First-principles data

With r²SCAN, we obtain for an O atom (neighbours Zn at 1.97 Å (which has 4 O), In at 2.07 Å (5 O), Zn at 2.08 Å (5 O)) in a-In-Zn-O (cation ratio In:Zn = 1:5) (defect-free, melt-quenched sample 6) (remark: not checked against measurements; a learned potential made the glass) an initial-state oxygen 1s core-electron binding energy minus its mean value in the film without defects of -0.37 eV.

With r²SCAN, we obtain for an O atom (bonded to 2 In and 1 Zn; 3.08 Å from the defect) at an O vacancy with one H 2.1 Å away (charge -1; as H on metal; the missing O was bonded to 1 Ga and 3 Zn; the metals nearest to the vacant site are Ga at 1.7 Å, Zn at 1.8 Å, Zn at 2.0 Å, Zn at 2.6 Å and Zn at 2.7 Å) in a-InGaZnO₄ obtained at a quenching rate of 270 K ps⁻¹ (remark: not checked against measurements; a learned potential made the glass; it may ionize in a larger cell; metals trap two of the electrons, and in HSE06 such forms are almost never as stable as charge +1; includes a lasting rearrangement of the glass; without the cell's charged background, about 0.2 eV higher per unit of positive charge; with the core hole its sign may differ) an initial-state oxygen 1s core-electron binding energy minus its mean value in the film without defects of -0.52 eV and an O 1s binding energy shift without final-state effects, relative to the same atom in the absence of the defect of -0.12 eV.

With r²SCAN, we obtain for an O atom (neighbours Ga at 1.83 Å (which has 4 O), Ga at 1.86 Å (4 O), Ga at 1.93 Å (4 O); 2.45 Å from the defect) at interstitial H (charge -1; as H on metal; nearest metals Ga at 1.7 Å, Ga at 1.8 Å, Ga at 2.7 Å, Ga at 3.2 Å and Ga at 3.2 Å) in a-In-Ga-O (cation ratio In:Ga = 1:5) (remark: not checked against measurements; a learned potential made the glass; usually not the lowest form at this charge; without the cell's charged background, about 0.2 eV higher per unit of positive charge; with the core hole its sign may differ) an initial-state oxygen 1s core-electron binding energy minus its mean value in the film without defects of 0.05 eV and an O 1s binding energy shift without final-state effects, relative to the same atom in the absence of the defect of -0.74 eV.

With r²SCAN, we obtain for an O atom (bonded to 2 In and 2 Zn; to 1 In and 2 Zn without the defect; 2.82 Å from the defect) at an O vacancy holding one H (charge -1; as H on metal; the missing O was bonded to 2 In and 1 Zn; nearest metals In at 1.4 Å, In at 2.0 Å, Zn at 3.1 Å, Zn at 3.2 Å and In at 3.7 Å) in a-In-Zn-O (cation ratio In:Zn = 2:1) (remark: not checked against measurements; a learned potential made the glass; metals trap two of the electrons, and in HSE06 such forms are almost never as stable as charge +1; includes a lasting rearrangement of the glass; without the cell's charged background, about 0.2 eV higher per unit of positive charge; with the core hole its sign may differ) an initial-state oxygen 1s core-electron binding energy minus its mean value in the film without defects of -0.30 eV and an O 1s binding energy shift without final-state effects, relative to the same atom in the absence of the defect of -0.04 eV.

With r²SCAN, we obtain for an O atom (bonded to 2 In, 1 Ga and 1 Zn; 2.76 Å from the defect) at an O vacancy (charge +2; the missing O was bonded to 1 In, 1 Ga and 1 Zn; nearest metals Ga at 2.2 Å, In at 2.5 Å, Zn at 2.6 Å, In at 3.1 Å and Ga at 3.5 Å) in amorphous In-Ga-Zn-O (In:Ga:Zn = 3:2:1) (remark: not checked against measurements; a learned potential made the glass; without the cell's charged background, about 0.2 eV higher per unit of positive charge; with the core hole its sign may differ) an initial-state oxygen 1s core-electron binding energy minus its mean value in the film without defects of 0.77 eV and an O 1s binding energy shift without final-state effects, relative to the same atom in the absence of the defect of 0.31 eV.

With r²SCAN, we obtain for an O atom (bonded to 2 In and 2 Ga; 2.77 Å from the defect) at an O vacancy holding one H (charge +1; as H on metal; the missing O was bonded to 3 In; nearest metals In at 2.2 Å, In at 2.5 Å, In at 2.6 Å, In at 2.8 Å and Ga at 3.0 Å) in a-In-Ga-O (cation ratio In:Ga = 3:1) (remark: not checked against measurements; a learned potential made the glass; without the cell's charged background, about 0.2 eV higher per unit of positive charge; with the core hole its sign may differ) an initial-state oxygen 1s core-electron binding energy minus its mean value in the film without defects of 0.59 eV and an O 1s binding energy shift without final-state effects, relative to the same atom in the absence of the defect of 0.06 eV.

With r²SCAN, we obtain for an O atom (bonded to 2 In and 1 Ga; 3.28 Å from the defect) at interstitial H (charge -1; as a hydroxyl; nearest metals Zn at 2.3 Å, Ga at 2.5 Å, In at 2.7 Å, In at 3.0 Å and Ga at 3.1 Å) in amorphous In-Ga-Zn-O (In:Ga:Zn = 2:3:1) (remark: not checked against measurements; a learned potential made the glass; it may ionize in a larger cell; metals trap two of the electrons, and in HSE06 such forms are almost never as stable as charge +1; includes a lasting rearrangement of the glass; without the cell's charged background, about 0.2 eV higher per unit of positive charge; with the core hole its sign may differ) an initial-state oxygen 1s core-electron binding energy minus its mean value in the film without defects of -0.10 eV and an O 1s binding energy shift without final-state effects, relative to the same atom in the absence of the defect of 0.12 eV.

With r²SCAN, we obtain for an O atom (bonded to 3 In and 1 Zn; 3.34 Å from the defect) at interstitial H (charge +1; as a hydroxyl; nearest metals In at 2.6 Å, In at 2.8 Å, In at 2.9 Å, In at 2.9 Å and In at 3.1 Å) in a-In-Zn-O (cation ratio In:Zn = 5:1) (remark: not checked against measurements; a learned potential made the glass; without the cell's charged background, about 0.2 eV higher per unit of positive charge; with the core hole its sign may differ) an initial-state oxygen 1s core-electron binding energy minus its mean value in the film without defects of 0.33 eV and an O 1s binding energy shift without final-state effects, relative to the same atom in the absence of the defect of 0.01 eV.

Calculations on an O atom (bonded to 3 Ga; 2.72 Å from the defect) at an O vacancy holding two H (charge 0; as two H on metals; the missing O was bonded to 3 Ga; nearest metals Ga at 1.7 Å, Ga at 1.9 Å, Ga at 2.1 Å, Zn at 2.9 Å and Ga at 3.0 Å) in amorphous Ga-Zn oxide (Ga:Zn = 5:1) with r²SCAN (remark: not checked against measurements; a learned potential made the glass; with the core hole its sign may differ) yield an initial-state oxygen 1s core-electron binding energy minus its mean value in the film without defects of 0.22 eV and an O 1s binding energy shift without final-state effects, relative to the same atom in the absence of the defect of 0.01 eV.

With r²SCAN, we obtain for an O atom (bonded to 3 Ga; 3.75 Å from the defect) at an O vacancy (charge 0; the missing O was bonded to 3 Ga; nearest metals Ga at 1.5 Å, Ga at 1.7 Å, Ga at 2.5 Å, Ga at 3.3 Å and Ga at 3.5 Å) in amorphous In-Ga-Zn oxide (In:Ga:Zn = 1:4:1) (remark: not checked against measurements; a learned potential made the glass; with the core hole its sign may differ) an initial-state oxygen 1s core-electron binding energy minus its mean value in the film without defects of 0.67 eV and an O 1s binding energy shift without final-state effects, relative to the same atom in the absence of the defect of 0.05 eV.

With r²SCAN, we obtain for an O atom (bonded to 2 Ga and 1 Zn; 2.64 Å from the defect) at an O vacancy (charge +2; the missing O was bonded to 2 Ga and 1 Zn; nearest metals Ga at 1.7 Å, Ga at 2.0 Å, Zn at 2.3 Å, Ga at 2.6 Å and Ga at 2.7 Å) in amorphous Ga-Zn oxide (Ga:Zn = 1:1) (remark: not checked against measurements; a learned potential made the glass; without the cell's charged background, about 0.2 eV higher per unit of positive charge; with the core hole its sign may differ) an initial-state oxygen 1s core-electron binding energy minus its mean value in the film without defects of 0.46 eV and an O 1s binding energy shift without final-state effects, relative to the same atom in the absence of the defect of 0.30 eV.

Calculations on an O atom (bonded to 2 Ga and 1 Zn; 2.79 Å from the defect) at an O vacancy holding two H (charge 0; as two H on metals; the missing O was bonded to 3 Ga; nearest metals Ga at 1.8 Å, Ga at 2.1 Å, Ga at 2.2 Å, Zn at 3.4 Å and Ga at 3.5 Å) in a-Ga-Zn-O (cation ratio Ga:Zn = 2:1) with r²SCAN (remark: not checked against measurements; a learned potential made the glass; with the core hole its sign may differ) yield an initial-state oxygen 1s core-electron binding energy minus its mean value in the film without defects of 0.27 eV and an O 1s binding energy shift without final-state effects, relative to the same atom in the absence of the defect of -0.04 eV.